First-principles data

At the r2SCAN+rVV10 level, vanadium at the Ti position in cubic Ba2TiFeO6 (barium titanium iron oxide) (Fm-3m, no. 225) (1/4 substitution) shows an energy of substitution of 1.03 eV. According to PET-OMat-S (machine-learned potential), monoclinic MnCo4Ni8 intermetallic (C2/m, no. 12) has a mean atomic volume of 10.9 Å³ per atom.